First-principles data

## B19 IrW in #51
PBEsol results
maximum first-shell bond length around tungsten: 2.787 Å